Computed values

PtB2O4 (C2/c)
functional: DFT-r2SCAN
mass density: 7.393 g/cm³
avg. NN distance rNN: 1.531 Å
cell parameter a: 9.765 Å
unit-cell edge length b: 6.054 Å
c: 4.348 Å
conventional unit cell angle β: 101.1 °

wurtzite ZnO (P6_3mc), +1.5% shear strain between [0001] and [11-20]
functional: r2SCAN-L
strain energy Es: 0.337 meV per atom
τ: 0.570 GPa